{"compound": "orthorhombic TiTe5", "space_group": "Cmcm", "system": "(021) surface plane", "method": "r2SCAN+rVV10", "surface energy [J/m²]": 0.2}
{"compound": "Rb2NdP5O15", "space_group": "Cc", "system": "(110) surface", "method": "DFT (r2SCAN)", "remark": "may be polar", "surface energy [J/m²]": 0.7}